Computed values

[HSE06 on r2SCAN geometries] reduced-density amorphous InGaZnO₄ (ρ = 5.53 g cm⁻³), O atom (bonded to 1 Ga and 2 Zn; 2.55 Å from the defect) at interstitial H (charge -1; as H on metal; nearest metals Zn at 1.6 Å, Zn at 2.0 Å, Zn at 2.6 Å, Ga at 3.1 Å and Ga at 3.2 Å) (remark: such values missed their lab check; a learned potential made the glass; usually not the lowest form at this charge): ¹⁷O quadrupole coupling constant (C_Q) = 3.10 MHz